According to ωB97M-V/SMD//B3LYP-D4 with no outer waters, [In(C<sub>6</sub>H<sub>5</sub>O<sub>7</sub>)(H<sub>2</sub>O)<sub>3</sub>] dissolved in water (octahedral, singlet, ligand bound by 1 alcohol O and 2 carboxyl O, protonated at carboxyl O; ligand, in any protonation state: citrate) has a Wiberg bond order from In to the ligand's alcohol O of 0.42, a WBI_min(In–O_carboxyl) of 0.35, a largest Wiberg bond index between In and a carboxyl O of the ligand of 0.38 and an indium–water Wiberg bond order (WBO) of 0.30.